{"formula": "gaseous TaOBr2⁻", "case": "singlet, anion of: dibromooxotantalum", "xc": "ωB97X-D3(BJ)", "q_Hirshfeld(Ta) [e]": 0.09, "q_Hirshfeld(O) [e]": -0.47, "Hirshfeld partial charge on each bromine atom [e]": -0.31}
{"formula": "gaseous Ta(OMe)⁺", "case": "quartet, cation of: methoxotantalum", "xc": "ωB97X-D3(BJ)", "remark": "a ground state's spin is unsure", "q_Hirshfeld(Ta) [e]": 0.90, "charge on the MeO ligand from Hirshfeld population analysis [e]": 0.10, "Hirshfeld Nα − Nβ for the Ta atom": 3.00, "Hirshfeld spin population on the methoxy ligand": 0.00}
{"formula": "gaseous TaCl4(acac)⁺", "case": "doublet, cation of: (acetylacetonato)tetrachlorotantalum", "xc": "ωB97X-D3(BJ)", "q_Hirshfeld(Ta) [e]": 0.62, "min. signed Hirshfeld charge on one Cl atom [e]": -0.12, "most positive Hirshfeld charge on a single Cl atom [e]": -0.03, "net Hirshfeld charge on the acetylacetonato ligand [e]": 0.68, "Hirshfeld Nα − Nβ for the Ta atom": 0.00, "lowest Hirshfeld spin population among the chlorine atoms": 0.00}
{"formula": "gaseous TaCl5(CO)⁻", "case": "doublet, anion of: carbonylpentachlorotantalum", "xc": "ωB97X-D3(BJ)", "q_Hirshfeld(Ta) [e]": 0.38, "min. signed Hirshfeld charge on one Cl atom [e]": -0.32, "most positive Hirshfeld charge on a single Cl atom [e]": -0.23, "CO ligand charge (Hirshfeld) [e]": -0.01, "Hirshfeld Nα − Nβ for the Ta atom": 0.61, "lowest Hirshfeld spin population among the chlorine atoms": 0.01}
{"formula": "gaseous TaMeCl2", "case": "name: dichloro(methyl)tantalum", "xc": "ωB97X-D3(BJ)", "remark": "a ground state's spin is unsure", "q_Hirshfeld(Ta) [e]": 0.49, "Hirshfeld charge on the CH₃ ligand [e]": -0.15, "Hirshfeld partial charge on each chlorine atom [e]": -0.16, "Hirshfeld Nα − Nβ for the Ta atom": 1.84, "methyl Hirshfeld spin population": 0.09, "Hirshfeld spin on each Cl": 0.02}
{"formula": "gaseous TaF5(thf)⁺", "case": "doublet, in loosely held pieces, cation of: pentafluoro(tetrahydrofuran)tantalum", "xc": "ωB97X-D3(BJ)", "q_Hirshfeld(Ta) [e]": 1.06, "min. signed Hirshfeld charge on one F atom [e]": -0.25, "most positive Hirshfeld charge on a single F atom [e]": -0.17, "Hirshfeld Nα − Nβ for the Ta atom": 0.00, "Hirshfeld spin on each F": 0.00}
{"formula": "gaseous TaF4(SMe)⁻", "case": "doublet, anion of: tetrafluoro(methanethiolato)tantalum", "xc": "ωB97X-D3(BJ)", "q_Hirshfeld(Ta) [e]": 0.56, "min. signed Hirshfeld charge on one F atom [e]": -0.35, "most positive Hirshfeld charge on a single F atom [e]": -0.29, "Hirshfeld charge on the methanethiolato ligand [e]": -0.30, "Hirshfeld Nα − Nβ for the Ta atom": 0.74, "lowest Hirshfeld spin population among the fluorine atoms": 0.01}
{"formula": "gaseous TaH2F2", "case": "name: difluorodihydridotantalum", "xc": "ωB97X-D3(BJ)", "q_Hirshfeld(Ta) [e]": 0.69, "Hirshfeld partial charge on each hydrogen atom [e]": -0.13, "Hirshfeld partial charge on each fluorine atom [e]": -0.22, "Hirshfeld Nα − Nβ for the Ta atom": 0.92, "Hirshfeld spin on each H": 0.03, "Hirshfeld spin on each F": 0.01}
{"formula": "gaseous TaF4(OiPr)⁻", "case": "doublet, anion of: tetrafluoro(isopropoxo)tantalum", "xc": "ωB97X-D3(BJ)", "q_Hirshfeld(Ta) [e]": 0.61, "Hirshfeld partial charge on each fluorine atom [e]": -0.32, "isopropoxide ligand charge (Hirshfeld) [e]": -0.34, "Hirshfeld Nα − Nβ for the Ta atom": 0.83, "lowest Hirshfeld spin population among the fluorine atoms": 0.01, "maximum Hirshfeld spin population on a single F atom": 0.04}
{"formula": "gaseous TaCl4(OSiH3)⁻", "case": "doublet, anion of: tetrachloro(siloxo)tantalum", "xc": "ωB97X-D3(BJ)", "q_Hirshfeld(Ta) [e]": 0.49, "min. signed Hirshfeld charge on one Cl atom [e]": -0.34, "most positive Hirshfeld charge on a single Cl atom [e]": -0.27, "Hirshfeld charge on the siloxo ligand [e]": -0.29, "Hirshfeld Nα − Nβ for the Ta atom": 0.78, "lowest Hirshfeld spin population among the chlorine atoms": 0.05}
{"formula": "gaseous Ta(NH2)5⁺", "case": "doublet, cation of: pentaamidotantalum", "xc": "ωB97X-D3(BJ)", "q_Hirshfeld(Ta) [e]": 0.82, "minimum q_Hirshfeld among the NH₂ ligands [e]": -0.05, "most positive Hirshfeld fragment charge of an amido ligand [e]": 0.26, "Hirshfeld Nα − Nβ for the Ta atom": -0.01, "minimum Hirshfeld spin population on a single amido ligand": 0.00, "highest Hirshfeld spin population ρ_spin on a single NH₂ ligand": 0.88}
{"formula": "gaseous Ta(NtBu)(NEtMe)3⁺", "case": "doublet, cation of: (tert-butylimido)tris(ethylmethylamido)tantalum (TBTEMT)", "xc": "ωB97X-D3(BJ)", "q_Hirshfeld(Ta) [e]": 0.69, "Hirshfeld (stockholder) charge of the t-BuN moiety [e]": -0.11, "least positive Hirshfeld charge on one ethylmethylamido ligand [e]": 0.01, "most positive Hirshfeld charge on one ethylmethylamido ligand [e]": 0.37, "Hirshfeld Nα − Nβ for the Ta atom": -0.07, "Hirshfeld spin population of the tert-butylimido group": 0.27}
{"formula": "gaseous TaS⁺", "case": "triplet, cation of: tantalum monosulfide", "xc": "ωB97X-D3(BJ)", "remark": "a ground state's spin is unsure", "q_Hirshfeld(Ta) [e]": 1.00, "q_Hirshfeld(S) [e]": 0.00, "Hirshfeld Nα − Nβ for the Ta atom": 2.09, "Hirshfeld Nα − Nβ for the S atom": -0.09}
{"formula": "gaseous Ta(OEt)5", "case": "name: pentaethoxotantalum", "xc": "ωB97X-D3(BJ)", "q_Hirshfeld(Ta) [e]": 0.85, "Hirshfeld charge on each ethoxo ligand [e]": -0.17}
{"formula": "gaseous Ta(NEt)Br3⁻", "case": "doublet, anion of: tribromo(ethylimido)tantalum", "xc": "ωB97X-D3(BJ)", "q_Hirshfeld(Ta) [e]": 0.36, "Hirshfeld charge on the ethylimido ligand [e]": -0.38, "min. signed Hirshfeld charge on one Br atom [e]": -0.35, "most positive Hirshfeld charge on a single Br atom [e]": -0.29, "Hirshfeld Nα − Nβ for the Ta atom": 0.82, "Hirshfeld spin population on the ethylimido ligand": -0.02}
{"formula": "gaseous TaBr4", "case": "name: tantalum tetrabromide", "xc": "ωB97X-D3(BJ)", "q_Hirshfeld(Ta) [e]": 0.42, "Hirshfeld partial charge on each bromine atom [e]": -0.11, "Hirshfeld Nα − Nβ for the Ta atom": 0.77, "Hirshfeld spin on each Br": 0.06}
{"formula": "gaseous TaO(OMe)2", "case": "name: dimethoxooxotantalum", "xc": "ωB97X-D3(BJ)", "q_Hirshfeld(Ta) [e]": 0.74, "Hirshfeld charge q of the O atom bonded only to the central Ta [e]": -0.44, "Hirshfeld charge per OMe ligand [e]": -0.15, "Hirshfeld Nα − Nβ for the Ta atom": 0.97, "unpaired spin population on the terminal O of the central Ta from Hirshfeld analysis": 0.00, "net Hirshfeld spin per methoxy fragment": 0.01}
{"formula": "gaseous TaMe5⁺", "case": "doublet, rearranged, cation of: pentamethyltantalum", "xc": "ωB97X-D3(BJ)", "q_Hirshfeld(Ta) [e]": 0.85, "Hirshfeld Nα − Nβ for the Ta atom": 0.19}
{"formula": "gaseous TaCl5(NCMe)⁺", "case": "doublet, cation of: (acetonitrile)pentachlorotantalum", "xc": "ωB97X-D3(BJ)", "q_Hirshfeld(Ta) [e]": 0.61, "min. signed Hirshfeld charge on one Cl atom [e]": -0.02, "most positive Hirshfeld charge on a single Cl atom [e]": 0.06, "Hirshfeld charge on the acetonitrile ligand [e]": 0.33, "Hirshfeld Nα − Nβ for the Ta atom": 0.01, "lowest Hirshfeld spin population among the chlorine atoms": 0.00}
{"formula": "gaseous TaEtCl⁻", "case": "triplet, anion of: chloro(ethyl)tantalum", "xc": "ωB97X-D3(BJ)", "remark": "a ground state's spin is unsure", "q_Hirshfeld(Ta) [e]": -0.25, "Hirshfeld (stockholder) charge of the coordinated ethyl group [e]": -0.38, "q_Hirshfeld(Cl) [e]": -0.36, "Hirshfeld Nα − Nβ for the Ta atom": 1.95, "Hirshfeld spin population on the ethyl ligand": 0.03, "Hirshfeld Nα − Nβ for the Cl atom": 0.02}
{"formula": "gaseous Ta(OH)4⁺", "case": "singlet, cation of: tetrahydroxotantalum", "xc": "ωB97X-D3(BJ)", "q_Hirshfeld(Ta) [e]": 1.12, "Hirshfeld charge per hydroxo ligand [e]": -0.03}
{"formula": "gaseous TaMeCl3⁺", "case": "singlet, cation of: trichloro(methyl)tantalum", "xc": "ωB97X-D3(BJ)", "q_Hirshfeld(Ta) [e]": 0.80, "Hirshfeld charge on the CH₃ ligand [e]": 0.07, "Hirshfeld partial charge on each chlorine atom [e]": 0.04}
{"formula": "gaseous TaO(OMe)3⁻", "case": "doublet, anion of: trimethoxooxotantalum", "xc": "ωB97X-D3(BJ)", "remark": "the ion is at best metastable", "q_Hirshfeld(Ta) [e]": 0.55, "Hirshfeld charge q of the O atom bonded only to the central Ta [e]": -0.52, "min. Hirshfeld charge, single OCH3 ligand [e]": -0.35, "max q_Hirshfeld(OMe ligand) [e]": -0.34, "Hirshfeld Nα − Nβ for the Ta atom": 0.80, "unpaired spin population on the terminal O of the central Ta from Hirshfeld analysis": 0.02}
{"formula": "gaseous Ta(OH)4⁻", "case": "singlet, anion of: tetrahydroxotantalum", "xc": "ωB97X-D3(BJ)", "q_Hirshfeld(Ta) [e]": 0.17, "Hirshfeld charge per hydroxo ligand [e]": -0.29}
{"formula": "gaseous Ta(NtBu)(NMe2)2⁻", "case": "singlet, anion of: (tert-butylimido)bis(dimethylamido)tantalum", "xc": "ωB97X-D3(BJ)", "q_Hirshfeld(Ta) [e]": 0.19, "Hirshfeld (stockholder) charge of the t-BuN moiety [e]": -0.54, "Hirshfeld charge q(NMe2) of each dimethylamido ligand [e]": -0.32}
{"formula": "gaseous Ta(NtBu)(NH2)2", "case": "name: diamido(tert-butylimido)tantalum", "xc": "ωB97X-D3(BJ)", "q_Hirshfeld(Ta) [e]": 0.58, "Hirshfeld (stockholder) charge of the t-BuN moiety [e]": -0.30, "partial charge carried by each NH₂ moiety in the Hirshfeld scheme [e]": -0.14, "Hirshfeld Nα − Nβ for the Ta atom": 0.98, "Hirshfeld spin population of the tert-butylimido group": 0.00, "Hirshfeld spin population per amido ligand": 0.01}
{"formula": "gaseous Ta(OMe)", "case": "name: methoxotantalum", "xc": "ωB97X-D3(BJ)", "q_Hirshfeld(Ta) [e]": 0.07, "charge on the MeO ligand from Hirshfeld population analysis [e]": -0.07, "Hirshfeld Nα − Nβ for the Ta atom": 2.00, "Hirshfeld spin population on the methoxy ligand": 0.00}
{"formula": "gaseous Ta(SiMe3)Cl4", "case": "name: tetrachloro(trimethylsilyl)tantalum", "xc": "ωB97X-D3(BJ)", "q_Hirshfeld(Ta) [e]": 0.50, "Hirshfeld charge on the trimethylsilyl ligand [e]": 0.01, "min. signed Hirshfeld charge on one Cl atom [e]": -0.13, "most positive Hirshfeld charge on a single Cl atom [e]": -0.12}
{"formula": "gaseous TaCl4", "case": "name: tantalum tetrachloride", "xc": "ωB97X-D3(BJ)", "q_Hirshfeld(Ta) [e]": 0.54, "Hirshfeld partial charge on each chlorine atom [e]": -0.14, "Hirshfeld Nα − Nβ for the Ta atom": 0.78, "Hirshfeld spin on each Cl": 0.06}
{"formula": "gaseous Ta(NtBu)(NH2)", "case": "name: amido(tert-butylimido)tantalum", "xc": "ωB97X-D3(BJ)", "q_Hirshfeld(Ta) [e]": 0.33, "Hirshfeld (stockholder) charge of the t-BuN moiety [e]": -0.24, "q_Hirshfeld(NH2 ligand) [e]": -0.09}
{"formula": "gaseous TaCl(NMe2)", "case": "name: chloro(dimethylamido)tantalum", "xc": "ωB97X-D3(BJ)", "remark": "a ground state's spin is unsure", "q_Hirshfeld(Ta) [e]": 0.25, "q_Hirshfeld(Cl) [e]": -0.20, "Hirshfeld (stockholder) charge on the dimethylamido moiety [e]": -0.05, "Hirshfeld Nα − Nβ for the Ta atom": 0.96, "Hirshfeld Nα − Nβ for the Cl atom": 0.01, "Hirshfeld ρ_spin(NMe₂)": 0.02}
{"formula": "gaseous TaF4(NH2)⁻", "case": "doublet, anion of: amidotetrafluorotantalum", "xc": "ωB97X-D3(BJ)", "q_Hirshfeld(Ta) [e]": 0.58, "min. signed Hirshfeld charge on one F atom [e]": -0.37, "most positive Hirshfeld charge on a single F atom [e]": -0.30, "q_Hirshfeld(NH2 ligand) [e]": -0.22, "Hirshfeld Nα − Nβ for the Ta atom": 0.80, "lowest Hirshfeld spin population among the fluorine atoms": 0.01}